Computed values

Within r2SCAN+rVV10, BaSr2Zn2Ge2 in R-3m, rhombohedral is found to have a volume of 30.5 Å³ per atom. Hf4GeC2As in P-6m2 was studied in r²SCAN, where its volume equals 15.8 Å³ per atom. Within r²SCAN, Nb3InC in Cmcm, orthorhombic is found to have a volume of 16.4 Å³ per atom. Cs2Hg2Te2S in C2/m, monoclinic was studied in r2SCAN+rVV10, where its volume equals 37.1 Å³ per atom. Ba3ZnNb2O9 in P-3m1, trigonal was studied in r²SCAN, where its volume equals 13.8 Å³ per atom. In2SnTe4 in P-42m, tetragonal was studied in r2SCAN+rVV10, where its volume equals 39.4 Å³ per atom. Y2FeRh5B2 in P4/mbm was studied in r²SCAN, where its volume equals 14.1 Å³ per atom. Within r²SCAN, Y2SnN in P63/mmc, hexagonal is found to have a volume of 20.8 Å³ per atom. Within r²SCAN, Li2HgPdF8 in Cmmm, orthorhombic is found to have a volume of 12.4 Å³ per atom. Within r²SCAN, Sc4Ru5Al in P4/mmm is found to have a volume of 15.7 Å³ per atom. Within r²SCAN, Ti3Mn2Fe in P4/mmm, tetragonal is found to have a volume of 13.6 Å³ per atom. CaNi2Al9 in P6/mmm was studied in r²SCAN, where its volume equals 17.2 Å³ per atom. Within r2SCAN+U, MnGaBr2F in P4/mmm, tetragonal is found to have a volume of 23.6 Å³ per atom. Within r2SCAN+U, BaFe(SeO4)2 in P-1, triclinic is found to have a volume of 14.0 Å³ per atom. Within r²SCAN, CaMg2Cu9 in P63/mmc, hexagonal is found to have a volume of 14.3 Å³ per atom. Mn3Fe2 in P4132 was studied in r²SCAN, where its volume equals 13.1 Å³ per atom. Within r²SCAN, NaTl2GaF6 in Fm-3m, cubic is found to have a volume of 14.8 Å³ per atom. YMgPt2 in P4/mmm, tetragonal was studied in r²SCAN, where its volume equals 18.5 Å³ per atom. Zr2IrZn6 in P-3m1, trigonal was studied in r²SCAN, where its volume equals 15.8 Å³ per atom. Within r²SCAN, Tl2CuMn2Se6 in C2/m, monoclinic is found to have a volume of 24.2 Å³ per atom. Ca2Pd4CuGa3 in P-4m2, tetragonal was studied in r²SCAN, where its volume equals 18.3 Å³ per atom. Within r²SCAN, EuSiF6 in R-3m, rhombohedral is found to have a volume of 11.7 Å³ per atom. Cs3HgI3 in R-3, rhombohedral was studied in r2SCAN+rVV10, where its volume equals 59.7 Å³ per atom. LiNbSe3 in Cc, monoclinic was studied in r²SCAN, where its volume equals 24.1 Å³ per atom.